Calculated properties

Formula, Symmetry, System, Method, Remark, Result
free-standing (011) slab of polar orthorhombic (Pca21) HfO2 with 8 cation layers, -, "polar axis [001], (1×2) surface cell of 74 Å² with 3 × (F⁻ adsorbed on the P+ surface, F substituted for O on the P− surface)", r2SCAN+rVV10, not checked against measurements; it may have no barrier to the lower form; only metastable, ⟨M–O⟩ bond length of 3-coordinated O at the positive polar (P⁺) termination 2.10 Å; mean Bader charge of 3-coordinate oxygen at the positively polarised face -1.28 e
wurtzite aluminum nitride, "P63mc, no. 186", "oxygen interstitial (O_i), charge -1, spin 1/2, about Cs symmetry, nucleus: Al with 5 N at 1.92 to 2.05 Å, 2.05 Å from the atom with the most spin", PBEsol on HSE06 geometries, this charge is never the stable one; the isotropic part lacks core polarization, a_iso(²⁷Al) -5.66 MHz; b(²⁷Al) = (A_∥ − A_iso)/2 4.63 MHz
[Cu(C3H2O4)2(H2O)]³⁻(aq), -, "T-shaped, singlet, ligand bound by 2 carboxyl O; ligand, in any protonation state: malonate", B3LYP-D4/C-PCM with 12 explicit outer waters, -, d_av(Cu–O_carboxyl) 1.923 Å; average Cu–OH₂ bond length 2.345 Å; number of H-bonds donated by the solute to the outer waters 0.00; number of solute–outer water hydrogen bonds with the solute as acceptor 13
"(2×1) Si(100) with H on every dimer atom, one each", -, "etch step (*Ge)2(*GeH)SiF + HF(g) → (*Ge)(*GeH)SiF2 + *GeH (HF breaking the Si-Ge back bond; Ge in place of three of the site's Si neighbours), 1.18 nm² surface cell", r2SCAN+rVV10, not checked against measurements, adsorption energy of the unreacted molecule (negative = exothermic) -0.37 eV; reaction energy ΔE_r from the isolated reactants to the product -0.76 eV
protolysis reaction Rh(CH2CHCH2)3(g) + CH3CH(CH3)OH(g) → Rh(CH3CH(CH3)O)(CH2CHCH2)2(g) + CH3CHCH2(g), -, -, ωB97M-V//ωB97X-D3(BJ), -, Eckart transmission coefficient for the highest-energy transition state at 100 °C 1; Eckart transmission coefficient for the highest-energy transition state at 200 °C 1; Eckart transmission coefficient for the highest-energy transition state at 300 °C 1; Eckart transmission coefficient for the highest-energy transition state at 400 °C 1
"grain-boundary Cl in fcc Cu (Σ27 symmetric tilt, (115) plane, [1-10] axis)", -, one solute per 1.00 nm² of boundary area, RPBE, only its sign in r2SCAN was checked against measurements, "Rice-Wang strengthening energy per solute atom (positive = strengthening, negative = embrittling), solute left at its as-cleaved site -2.76 eV"
O vacancy with added F near the interface of SiO2 on Si0.75Ge0.25(001) strained to Si, -, "in the amorphous SiO2, 1.8 Å away from interface 1", hybrid DFT (HSE06), one site in one model; its depth differs with its charge; this method missed its lab check, +1/0 trap level above the Si0.75Ge0.25 valence band edge 0.59 eV
Ge-doped polar orthorhombic Hf0.25Zr0.75O2 (Pca2₁) with Ge on 6.25% of cation sites, -, "fully relaxed at zero stress, one Zr23Hf7Ge2O64 special quasirandom structure, uniform switching path that exchanges the polar and spacer layers", DFT (r2SCAN), not checked against measurements; another path to the same state is lower, ΔE_sw (switching barrier) 34.1 meV per formula unit
bare ruthenium(0001), -, "reaction Ru(EtCp)2 → C14H17Ru* + H* (by C-H scission; Ru(EtCp)2 = bis(ethylcyclopentadienyl)ruthenium) at a full inhibitor layer of aniline (bound by aniline → C6H6N* + ½ H2; 1.9 per nm²), 1.57 nm² supercell", r2SCAN+rVV10, -, atoms-in-molecules (AIM) charge of the reacting Ru atom at the transition state 0.06 e; atoms-in-molecules (AIM) charge of the reacting C atom at the transition state -0.27 e; atoms-in-molecules (AIM) charge of the reacting H atom at the transition state 0.01 e
amorphous phase of InGaZnO4 (3 K/ps quench), -, "Ga atom (with a share of the trapped electrons; neighbours O at 1.88, 1.89 and 1.92 Å; nearest metal Ga at 2.60 Å; 1.68 Å from the defect) at an O vacancy holding one H (charge -1; as H on metal; the missing O was bonded to 1 In, 1 Ga and 2 Zn; nearest metals Ga at 1.2 Å, Ga at 1.7 Å, Ga at 2.8 Å, Zn at 3.0 Å and In at 3.3 Å)", HSE06 ΔSCF on r2SCAN geometries, "not checked against measurements; a learned potential made the glass; it may ionize in a larger cell; metals trap two of the electrons, and in HSE06 such forms are almost never as stable as charge +1; without the cell's charged background, about 0.2 eV higher per unit of positive charge", "E_B(Ga 2p) − ⟨E_B(Ga 2p, defect-free film)⟩ -1.01 eV"
monoclinic zirconia, "P21/c, no. 14", "carbon on the oxygen site (C_O), charge +1, spin 1/2, on the O site with 3 Zr at a mean 2.09 Å, about C1 symmetry, nucleus: O with 4 Zr at 2.12 to 2.30 Å, 2.6 Å from the atom with the most spin", PBEsol on HSE06 geometries, "this charge is never the stable one; the sign means little, as η is near 1", electric quadrupole interaction constant eQV_zz/h of O-17 0.90 MHz
gas-phase reaction BMe(NMe2)2 → B(NMe2)2 + Me, -, -, CCSD(T)//PBE0-D3(BJ), not checked against measurements, BDE at 298 K 416.7 kJ/mol